Calculated properties

We ran r2SCAN+rVV10 on europium indium bromide (EuInBr<sub>3</sub>) (Cmcm) and found that its magnetic moment is 1.40 μB per atom.
We ran r²SCAN on yttrium iron rhodium boride (Y<sub>2</sub>Fe<sub>4</sub>RhB<sub>4</sub>) (Fmmm) and found that its magnetic moment is 0.02 μB per atom.
We ran r2SCAN+U+rVV10 on VI<sub>2</sub>Br (Amm2) and found that its magnetic moment is 0.00 μB per atom.
When LiTlNpCl5 (C2/c) is calculated with r2SCAN+rVV10, the magnetic moment is 0.00 μB per atom.
When CaLa2Y (R-3m) is calculated with r²SCAN, the magnetic moment is 0.00 μB per atom.
When Ti2NiRu (P4/mmm) is calculated with r²SCAN, the magnetic moment is 0.00 μB per atom.
When ordered CsCeTe<sub>0.5</sub>S<sub>1.5</sub> (P3m1) is calculated with r2SCAN+rVV10, the magnetic moment is 0.25 μB per atom.
When zinc molybdenum fluoride (ZnMoF<sub>6</sub>) (P-31c) is calculated with r2SCAN+U, the magnetic moment is 0.00 μB per atom.
When AgZnF5 (P-1) is calculated with r²SCAN, the magnetic moment is 0.00 μB per atom.
When Rb<sub>2</sub>PuAs<sub>2</sub>O<sub>6</sub> (C2/m) is calculated with r²SCAN, the magnetic moment is 0.36 μB per atom.
When Sc2CoPtGa4 (Amm2) is calculated with r²SCAN, the magnetic moment is 0.00 μB per atom.
When AgSiTeO<sub>6</sub> (C2/c) is calculated with r²SCAN, the magnetic moment is 0.00 μB per atom.